LuAlTa2O8 (space group P2/m, monoclinic) was studied in PBEsol (remark: doubtful: two programs disagree under PBEsol), where its mean lattice thermal conductivity at 300 K equals 7.073 W/(m K) and its mean lattice thermal conductivity at 300 K with a single isotope of each element equals 7.075 W/(m K).
Ge3Si4C7 (space group R3m, rhombohedral) was studied in r2SCAN+rVV10+SOC, where its formation energy equals -0.06 eV per atom.